Co in #194, cleavage through a sheet of Ca on Co sites in the (0001) plane, Ca at the cleaved surface after relaxation, Ca areal density 4.78 nm⁻², i.e. 1 per 4 in-plane primitive cells, uncharged cell, interlayer spacing 1.98 Å at the cut by GGA-PBEsol => WF (of the face with Ca) 2.19 eV